Calculated properties

Q: What does RPBE ΔSCF on r2SCAN+rVV10 geometries give for a Ge atom (bonded to 4 Cl) of intact adsorbed GeCl4 on bare TiN(100) surface (coverage 0.86 per nm²) (remark: its lab check passed, but had no case like this; partly dissociated, with a bond stretched by over 18%; a 3p hole stands in for the 3d one)?
A: The core-level Ge 3d5/2 binding energy (from the Fermi level, calibrated to one measured line) is 30.78 eV.

Task: estimate the PBEsol ΔSCF on r2SCAN+rVV10 geometries result for a surface Ge atom (bonded to 3 Ge, and to C and Al of the adsorbate; 0.4 Å below the adsorbate-free surface's top heavy atom) beside intact adsorbed AlMe3 on clean Ge(100)-p(2×2) with buckled dimers (coverage 0.78 per nm²) (remark: its lab check passed, but had no case like this; a 3p hole stands in for the 3d one; at best metastable, as a reacted form is lower).
Answer: core-level Ge 3d5/2 binding energy (from the vacuum level of the adsorbate-free surface, calibrated to one measured line) 34.24 eV and core-level Ge 3d5/2 binding-energy shift (relative to the substrate's own line) 0.41 eV